Calculated properties

berlinite aluminium orthophosphate, +2% biaxial strain in the (0001) plane; PBE (remark: doubtful); hole mass (harmonic mean over directions): 3.865 m_e
PbMgO2 (P4mm); rev-vdW-DF2 (remark: doubtful); hole mass (harmonic mean over directions): 1.232 m_e
Ga2AlN3 (P3m1), +2% biaxial strain in the (0001) plane; PBEsol; hole mass (harmonic mean over directions): 0.480 m_e; energy relative to the unstrained cell: 11.94 meV/atom; mean in-plane stress, positive in tension: 8.509 GPa
monoclinic ordered GeS$_{0.25}$Se$_{0.75}$ (Pm), -2.4% biaxial strain in the (001) plane, other dimensions held; LDA (remark: doubtful: the gap is so narrow that the bands may be inverted); hole mass (harmonic mean over directions): 0.285 m_e
thallium monofluoride (TlF), nanosheet; PBEsol (remark: doubtful); hole mass (harmonic mean over directions): 0.994 m_e
ZrSnO4 (C2); LAK (remark: doubtful); hole mass (harmonic mean over directions): 3.458 m_e
cubic ordered Ge$_{0.5}$Si$_{0.5}$O$_{2}$ (F$\bar{4}$3m); PBE (remark: doubtful); hole mass (harmonic mean over directions): 1.689 m_e
trigonal TiSiC$_{2}$ (P3m1), +2.4% biaxial strain in the (0001) plane, other dimensions held; PBE; hole mass (harmonic mean over directions): 0.436 m_e; energy relative to the unstrained cell: 17.79 meV/atom; mean in-plane stress, positive in tension: 9.671 GPa
stannic sulfide (SnS$_{2}$), nanosheet, +1% biaxial strain in its plane; PBE; hole mass (harmonic mean over directions): 0.489 m_e; energy relative to the unstrained cell: 2.017 meV/atom; mean in-plane stress, positive in tension: 0.841 N/m
Cr2O3 (R-3c), +2.25% uniaxial strain along [11-20]; PBEsol (remark: doubtful); hole mass (harmonic mean over directions): 2.535 m_e
tetragonal ordered PbS$_{0.5}$Se$_{0.5}$ (P$\bar{4}$m2); LDA (remark: doubtful: the gap is so narrow that the bands may be inverted); hole mass (harmonic mean over directions): 0.548 m_e
hexagonal NaLiBa$_{2}$As$_{2}$ (P$\bar{6}$2m); PBE; hole mass (harmonic mean over directions): 0.261 m_e
tetragonal ZnLu$_{2}$O$_{4}$ (I4/mmm); revPBE+D3(BJ); hole mass (harmonic mean over directions): 0.699 m_e
rhombohedral In$_{2}$GaAlS$_{6}$ (R3); r2SCAN; hole mass (harmonic mean over directions): 0.689 m_e
thallium monoiodide (TlI), nanosheet, +0.5% biaxial strain in its plane; PBEsol; hole mass (harmonic mean over directions): 0.289 m_e; energy relative to the unstrained cell: 0.307 meV/atom; mean in-plane stress, positive in tension: 0.169 N/m
cubic KBaTiBiO$_{6}$ (F$\bar{4}$3m), at 12 GPa; PBEsol+D3(BJ)-ATM (remark: doubtful); hole mass (harmonic mean over directions): 1.145 m_e